Computed values

With DFT-r2SCAN, we obtain for KScTe2 (R-3m, No. 166) (element: Sc) a mean Sc 2p3/2 core-level shift due to screening of 0.79 eV.